CdAgPO4 (I-4) by TASK => theoretical energy gap 2.8 eV
Pt3Ir6ZrHf2 (C2/m), (001) biaxial strain, ε_∥ = +1.5%, ε_⊥ = 0 by MS-B86bl => theoretical energy gap 0.0 eV
InHgI (F-43m) by DFT (PBEsol) => theoretical energy gap 1.1 eV
Li3Zn (I4/mmm), in the ZnAl3 lattice by HSE06 hybrid DFT => theoretical energy gap 0.0 eV
In4GaAsSb4 (Imm2), at 1.5 GPa by DFT (PBEsol) => theoretical energy gap 0.0 eV
Zn3Pt2Nb (P4/mmm), in the NbNi2Zn3 lattice by HSE06 hybrid DFT => theoretical energy gap 0.0 eV
GeTe2 (P41212) by AM05 => theoretical energy gap 0.3 eV; vs expt.: GeTe2 (phase not stated): optical gap 0.81 eV (film, annealed at 160 °C, partly crystallised, Tauc plot)
half-Heusler PtTiGe (F-43m), (110) biaxial strain, ε_∥ = +3%, ε_⊥ = 0 by HSE06 hybrid DFT => theoretical energy gap 1.4 eV